DFT results

1. TaN in P-6m2, with -2.4% equibiaxial strain applied parallel to (0001): DFT-PBE density of states within about 0.4 eV of the Fermi energy 0.045 states/eV per atom
2. Ti2Mo2TeSe7, sheet: DFT (LDA) (remark: doubtful) E_vac − E_CBM 5.58 eV
3. VAlC2 in P6_3mc: DFT-PBEsol ΔEf 0.16 eV/atom
4. alpha-SnO, nitrogen at the oxygen position, 5% N substitution: r2SCAN+D3(BJ) unit cell dimension a 3.780 angstrom, c lattice constant 4.755 angstrom, avg. dopant–NN distance (4 neighbors) 2.159 angstrom, volumetric strain based on volume per atom -1.473 %
5. Cu2Mg in Fd-3m, platinum at the copper position, sublattice concentration 1/16: PW91 density of states within about 0.4 eV of the Fermi energy 0.370 states/eV per atom
6. Sn2Si4C3Ge3 in Cm: DFT-r2SCAN density of states within about 0.4 eV of the Fermi energy 0.183 states/eV per atom
7. TaC in F-43m, (110) surface, 5.1 Å film: r2SCAN+SOC density of states within about 0.2 eV of the Fermi energy 0.302 states/eV per atom
8. FeCo5 in P-6m2, (11-20) surface, 7.4 Å film: DFT-PBEsol work function Φ 4.40 eV